{"compound": "tetragonal SrTiO₃(001) with a TiO₂ top layer, initially bare, after 14.9 HCl per nm² are adsorbed", "system": "1.21 nm² surface cell", "method": "r2SCAN+rVV10", "remark": "a rebuilt layer, which a real surface needn't reach", "mean Bader charge (added H bonded to 1 O) [e]": 0.61, "mean H-O bond length (added H bonded to 1 O) [Å]": 0.984}